- a-SiO₂ with 1.4 free OH/nm², reaction Si* + 4 iPrOH(g) → Si vacancy holding 4 H + Si(OiPr)4(g) at a top Si atom (originally bonded to 4 O), surface unit cell of 1.45 nm²: rev-vdW-DF2//r²SCAN+rVV10 (remark: r2SCAN+rVV10 missed its lab check on which materials etch; a state may be metastable; another Si also takes a fifth neighbour, which the equation doesn't show; one patch of a glass that a learned potential made; the site is in a strained three-membered ring; the surface is metastable, as it has a lower form) overall reaction energy per removed atom -2.49 eV
- non-crystalline In–Ga–Zn oxide with [In]:[Ga]:[Zn] = 3:1:1, O atom (of those within 4 Å) whose 1s level changes most at an O vacancy (charge +2): r²SCAN with a full core hole (remark: such values missed their lab check; a learned potential made the glass; some sites aren't minima in HSE06; some sites include a lasting rearrangement of the glass) shift of the O K-edge absorption onset relative to the same atom without the defect, mean over the 4 sites bonded to 3 In -0.08 eV, shift of the O K-edge absorption onset relative to the same atom without the defect, mean over the 4 sites bonded to 4 In -0.43 eV, average defect-induced shift in the absorption onset of the O K edge, same atom with and without the defect, for the 5 absorbing sites bonded to 1 In, 1 Ga and 1 Zn -0.44 eV, O K-edge absorption centroid shift relative to the same atom without the defect, averaged over 34 sites -0.09 eV, change in centroid energy of an atom's O K-edge absorption on introducing the defect, lowest of 34 sites -0.34 eV, shift in the centre of gravity of the O K-edge absorption with respect to the same atom in the absence of the defect, maximum across 34 sites 0.21 eV
- gaseous WCl3(NH2), name: amidotrichlorotungsten: binary-encounter-Bethe (BEB) theory on G0W0 levels//ωB97X-D3(BJ) (remark: not checked against measurements) electron-impact TICS at 8 eV 0.0235 Å², electron-impact TICS at 10 eV 0.368 Å², electron-impact TICS at 12 eV 0.867 Å², electron-impact TICS at 15 eV 3.36 Å², electron-impact TICS at 20 eV 7.90 Å², electron-impact TICS at 30 eV 13.7 Å²
- gas-phase adduct of Ti(CH₃O)Br₃ with CH₃OH preceding protonolysis to Ti(CH₃O)₂Br₂ and HBr, multiplicity = 1: ωB97X-D3(BJ) H–Br distance (bond formed in the reaction) 2.61 Å, Mayer bond order of the H–Br bond formed in the reaction 0.03
- Ge(111) whose top-layer Ge atoms each carry one H, etch step (*Ge)GeCl3 + Cl(g) → *Ge• + GeCl4(g) (Cl• breaking the last Ge-Ge back bond), surface unit cell of 1.25 nm²: rev-vdW-DF2//r²SCAN+rVV10 (remark: r2SCAN+rVV10 missed its lab check on barriers; a barrierless path may exist; any barrier to the etchant's arrival is left out; its electronic state is in doubt; semilocal DFT tends to lower or remove radicals' barriers; the saddle covers only a later part of the step) forward activation energy, relative to the initial state (IS) 0.17 eV, overall energy barrier, desorption included (largest energy rise from any state to any later state) 0.31 eV
- added chlorine atom in amorphous TiN, single cell, most stable site, neighbours Ti 2.34, 2.59, 2.66, 2.74, 2.75 Å, no ZPE: PBEsol on rescaled r²SCAN geometries (remark: not checked against measurements; the glass itself settled at a site, which makes this unsure; a site's energy may be too low, if the glass itself settled; a most stable site has a host atom moved to another place, and a lower one may have been missed; a learned potential made the glass) solution energy E_sol at the lowest-energy site (per atom, referenced to Cl₂ gas) -2.21 eV
- zinc-blende Ge₀.₅Si₀.₅, Niᵢ defect, ordered cell, neutral defect: PBEsol (partly with r²SCAN force constants) + T-matrix (remark: not checked against measurements; the real, disordered material conducts heat much less well; rough, as an atom is too loosely held to be harmonic) lowest resonance frequency in phonon scattering from the phase shifts, including broad resonances 1.6 THz
- a Si vacancy with added H near the interface of HfSiO4 on Si(001), 3.1 Å into the Si from interface 1, the upper (001) face of Si against HfSiO4: hybrid DFT (HSE06) (remark: one site in one model; the defect moves or rebonds away from this site; its rebonding leaves an atom further out short of a bond; its depth differs with its charge) integrated spin density in charge state +3 0.00 μ_B, distance from the H atom to its nearest bonded neighbor, Si, in the +3 charge state 1.612 Å, partial charge of the hydrogen atom from intrinsic atomic orbitals, charge state +3 -0.11 e